Calculated properties

[DFT-HSE06] wurtzite ZnO in P63mc, Ag on Zn's site, charge +1, spin 1, about Cs symmetry, nucleus: Zn with 4 O at 1.95 to 2.02 Å, 3.42 Å from the atom with the most spin, mean of 3 alike (remark: the isotropic part lacks core polarization): isotropic ⁶⁷Zn hyperfine coupling a = -4.99 MHz, axial ⁶⁷Zn hyperfine coupling b (A∥ = a + 2b) = -0.50 MHz